Calculated properties

[DFT (LDA)] AlBN2 (Amm2): calculated VBM–CBM gap = 2.7 eV
[DFT-PBEsol] bcc Ti, external pressure of 3 GPa: calculated VBM–CBM gap = 0.0 eV [lab value: Ti (β (bcc), Im-3m) at ambient pressure: band gap = 0 eV (metallic, no gap)]
[hybrid DFT (HSE06)] B1 NdS, [001] axis strained uniaxially by +1.2%: calculated VBM–CBM gap = 0.0 eV [lab value: unstrained NdS (NaCl type, Fm-3m): band gap = 0 eV (a metal, no gap)]
[PBE+D3(BJ)] AgNS2 (Imm2), external pressure of 4 GPa: calculated VBM–CBM gap = 0.0 eV